Calculated properties

* tetragonal Mo5 Nb1 Rh2 [P-4m2]: DFT (PBEsol) K0 270 GPa